PBEsol gives the SnGe (110) surface (space group No. 216) (4.3 Å film, hydrogen-capped) an IP of 4.88 eV. GLLB-SC predicts that a two-dimensional structure of TiHfN₂Cl₂ (space group No. 25) (1 layer) has a theoretical direct band gap of 2.142 eV.